DFT results

Q: What does GGA-PBEsol give for a sheet of NbMoTe4?
A: The formation energy per atom is -0.34 eV/atom.

Task: estimate the GGA-PBEsol result for TlGaPAs [Pmm2] (-0.75% biaxial strain in the (001) plane).
Answer: a-axis lattice constant 4.050 Å, b lattice parameter 4.092 Å, cell length c 5.929 Å, crystallographic density D<sub>x</sub> 6.422 g/cc, average nearest-neighbor distance 2.459 Å and minimum first-shell distance around Tl 2.582 Å

Task: estimate the GGA-PBE result for PbZn<sub>4</sub>Se<sub>3</sub>Te<sub>2</sub> [R3m] (on the lattice of CdZn4Se3Te2).
Answer: calculated band gap E<sub>g</sub> 0.66 eV

Task: estimate the r2SCAN+rVV10 result for NbW2MoSe8 [Pmm2].
Answer: electronic density of states near the Fermi level (within about 0.4 eV) 0.258 states/eV per atom